Computed values

When the Zn$_{4}$Au$_{2}$Zr$_{3}$(001) surface [C2/m, #12] (7.0 Å thick film) is calculated with PBEsol, the electron work function is 4.17 eV.

When a (10$\bar{1}$0)-oriented slab of AlLa$_{6}$Sb$_{2}$ (approximately 7 Å thick, indexed in the unit cell of the ordered structure) is calculated with HSE06, the electron work function is 2.72 eV.

When a (001)-oriented slab of Ga$_{2}$Ir$_{4}$SrGe$_{4}$ (roughly 9 angstroms thick, using the ordered phase's crystallographic axes, outermost germanium atoms replaced by silicon) is calculated with mBEEF, the electron work function is 4.90 eV.

When the Al$_{4}$Cr$_{3}$(100) surface [I4/mmm, #139] (4.5 Å thick film) is calculated with PBEsol (remark: doubtful), the electron work function is 3.98 eV.

We ran r2SCAN on the RuCaO$_{3}$(11$\bar{2}$0) surface [R$\bar{3}$c, #167] (11.0 Å thick film) (remark: doubtful) and found that its electron work function is 4.52 eV.

When the GaCo$_{4}$Sc$_{5}$(110) surface [P4/mmm, #123] (6.6 Å thick film) is calculated with HSEsol, the electron work function is 4.13 eV.

When the InCr$_{2}$Cl$_{6}$(10$\bar{1}$1) surface [P$\bar{3}$1m, #162] (12.7 Å thick film) is calculated with r²SCAN+rVV10, the electron work function is 4.95 eV.

We ran HSE06 on the Zr$_{2}$YCa$_{3}$N$_{6}$(010) surface [C2/m, #12] (10.0 Å thick film) and found that its electron work function is 4.07 eV.

We ran r²SCAN-L on the HgSnS$_{2}$(010) surface [P$\bar{1}$, #2] (10.4 Å thick film) and found that its electron work function is 5.13 eV.

We ran r2SCAN on a (010)-oriented slab of Co$_{3}$IrRu (roughly 7 angstroms thick, using the ordered phase's crystallographic axes, outermost cobalt atoms replaced by rhodium) (remark: doubtful) and found that its electron work function is 5.06 eV.

When the AgPdYMg(110) surface [F$\bar{4}$3m, #216] (16.8 Å thick film) is calculated with r²SCAN+D3(BJ), the electron work function is 3.35 eV.

When the PtCsF$_{6}$(11$\bar{2}$0) surface [R$\bar{3}$m, #166] (4.0 Å thick film) is calculated with r2SCAN, the electron work function is 8.09 eV.

When the (110) surface of TiTa2NbC4 [P4mm] (4.4 Å film) is calculated with HSE06 (remark: doubtful), the electron work function is 3.28 eV.

When the AlZn$_{2}$SrSi(100) surface [I4mm, #107] (10.6 Å thick film) is calculated with HSE12s, the electron work function is 3.54 eV.

We ran PBEsol on the Al$_{3}$Ga$_{2}$CuY$_{3}$(10$\bar{1}$0) surface [P$\bar{6}$2m, #189] (17.9 Å thick film) and found that its electron work function is 3.28 eV.

When the Ta$_{2}$CN(11$\bar{2}$0) surface [P$\bar{6}$m2, #187] (7.4 Å thick film) is calculated with r2SCAN, the electron work function is 4.58 eV.

We ran HSE06 on a (100)-oriented slab of V$_{2}$Ta$_{3}$C$_{5}$ (approximately 9 Å thick, {211} in cubic notation, with tungsten replacing the outermost tantalum) and found that its electron work function is 4.36 eV.

We ran r²SCAN+SOC on the Mo$_{3}$Ta$_{3}$C$_{4}$(110) surface [P4mm, #99] (6.6 Å thick film) and found that its electron work function is 3.98 eV.

We ran SOGGA on a substitutional silicon impurity at the gallium site (Si$_{Ga}$) (next to 1 Ga, 1 S and 2 Te) in a sheet of ordered GaTe$_{0.5}$S$_{0.5}$ (1 out of 16) (remark: doubtful) and found that its electron work function is 3.67 eV.

We ran mBEEF on a (110)-oriented slab of In$_{4}$ZnCa$_{5}$ (thickness t ≈ 8 Å) and found that its electron work function is 3.53 eV.

When the (100) surface of Ca2Rh2Sb [C2/c] (14.4 Å film) is calculated with HSE06, the electron work function is 3.23 eV.

We ran r²SCAN+D3(BJ) on the YMg$_{3}$Ca$_{2}$(110) surface [P4/mmm, #123] (10.8 Å thick film) and found that its electron work function is 3.31 eV.

We ran r2SCAN on the Zr$_{4}$Sb$_{2}$AsP(11$\bar{2}$0) surface [P$\bar{3}$m1, #164] (5.7 Å thick film) and found that its electron work function is 4.03 eV.

We ran r²SCAN+rVV10 on the (11-20) surface of ScMoC2 [P63/mmc] (6.2 Å film) and found that its electron work function is 3.76 eV.

When the Ga$_{2}$Cu$_{2}$ScY(11$\bar{2}$0) surface [P$\bar{3}$m1, #164] (8.5 Å thick film) is calculated with optB88-vdW, the electron work function is 3.90 eV.

When the (10-10) surface of Y3Sb2Te [P-3m1] (11.2 Å film) is calculated with PBEsol, the electron work function is 3.77 eV.

When the (110) surface of Zr3Mn2Zn [P4/mmm] (4.5 Å film) is calculated with WC, the electron work function is 3.39 eV.

We ran mBEEF on the (110) surface of Zr3Zn4In2 [C2/m] (7.9 Å film) and found that its electron work function is 4.29 eV.

When the Ti$_{3}$AsSe$_{3}$(11$\bar{2}$0) surface [P6$_{3}$/m, #176] (9.8 Å thick film) is calculated with HSEsol, the electron work function is 4.43 eV.

When a 2D sheet of TaZrTiSe$_{6}$ is calculated with LDA, the electron work function is 5.38 eV.

We ran HISS on the CoMgGe(100) surface [P4/nmm, #129] (17.3 Å thick film) and found that its electron work function is 4.22 eV.

When the (10-10) surface of MgLaPd2Ge2 [P-3m1] (3.7 Å film) is calculated with PBEsol, the electron work function is 4.15 eV.